Simulation summary

* MnAs2O4 [P42/mbc]: HSEsol formation energy per atom -1.49 eV atom⁻¹
* Ga6Sr2O9S2 [R32]: r2SCANh formation energy per atom -2.14 eV atom⁻¹
* FeRe2B [P63/mmc]: r2SCAN formation energy per atom -0.02 eV atom⁻¹
* Al8Fe4Dy [I4/mmm]: r2SCAN formation energy per atom -0.38 eV atom⁻¹
* Y8C24N40 [P3]: r2SCAN+rVV10 formation energy per atom -0.47 eV atom⁻¹
* V8AlN9 [R-3m]: r2SCAN formation energy per atom -1.35 eV atom⁻¹
* Ir2RuO7 [P42/mmc]: r2SCAN+rVV10 formation energy per atom -0.81 eV atom⁻¹
* gurimite (V2Ba3O8): r2SCAN formation energy per atom -3.15 eV atom⁻¹
* RhSr2O5 [Pna21]: r2SCAN formation energy per atom -1.94 eV atom⁻¹
* WRu2O6 [Pbcn]: r2SCAN formation energy per atom -1.58 eV atom⁻¹
* Ta10Ag10Zn17Ge4 [P4/m]: r2SCAN formation energy per atom -0.11 eV atom⁻¹
* Sc2MnNiO6 [R3]: r2SCAN+U formation energy per atom -2.76 eV atom⁻¹
* Mo3InF12 [R-3]: r2SCAN formation energy per atom -2.66 eV atom⁻¹
* Mn2Zn6As2Te5 [I-4m2]: r2SCAN+rVV10 formation energy per atom -0.46 eV atom⁻¹
* UAgSmO5 [P-1]: r2SCAN formation energy per atom -2.85 eV atom⁻¹
* TaTiCuO5 [P21]: r2SCAN formation energy per atom -2.65 eV atom⁻¹
* ZnRhW2 [Pmma]: r2SCAN formation energy per atom -0.18 eV atom⁻¹
* GdRuO4 [Pc]: r2SCAN formation energy per atom -2.19 eV atom⁻¹
* Bi3W [P2/m]: r2SCAN+rVV10 formation energy per atom 0.06 eV atom⁻¹
* PtCuS2 [P42/mmc]: r2SCAN+rVV10 formation energy per atom -0.38 eV atom⁻¹
* Al2Co3Mn3Y4 [C2/m]: r2SCAN formation energy per atom -0.19 eV atom⁻¹
* MgMn2Se3 [P63/mcm]: r2SCAN formation energy per atom -1.09 eV atom⁻¹
* Nb2BN [Cmcm]: r2SCAN formation energy per atom -1.06 eV atom⁻¹
* WBi2Te5 [P21/m]: r2SCAN+rVV10 formation energy per atom -0.08 eV atom⁻¹